Ba1 S8 (space group C2/c) was studied in DFT-r2SCAN, where its lowest r2SCAN phonon frequency among zone-center optical and cell-doubling modes equals -16 cm-1. Ba1 S9 (space group P1) (element: Ba) was studied in DFT-r2SCAN, where its lowest r2SCAN phonon frequency among zone-center optical and cell-doubling modes equals 2 cm-1.